First-principles data

## orthorhombic InBi₃O₇ in C222₁, #20
r²SCAN with spin–orbit coupling results
remark: The undoped crystal's own electrons and holes change the coefficient by 10 μV/K or more up to 10¹⁹ per cm³ at 300 K, up to 10²⁰ at 600 K and up to 10²¹ at 900 K, and the second set's often at heavier doping and lower temperature too. Those values hang on the gap, and on giving electrons and holes the same relaxation time. r2SCAN usually makes a gap too narrow. HSE06 gives these bands a gap of 0.39 eV
thermopower of the undoped material at 900 K assuming DOS-proportional scattering: 62 uV/K

## triclinic CdC₇H₂O₆·3H₂O in P1, #1, p-type carriers
HSE06 with spin–orbit coupling results
absolute Seebeck coefficient S(T = 300 K) at doping level N = 1e+18 cm⁻³: 675 uV/K
absolute Seebeck coefficient S(T = 300 K) at doping level N = 1e+19 cm⁻³: 477 uV/K
absolute Seebeck coefficient S(T = 300 K) at doping level N = 1e+20 cm⁻³: 282 uV/K
absolute Seebeck coefficient S(T = 300 K) at doping level N = 1e+21 cm⁻³: 108 uV/K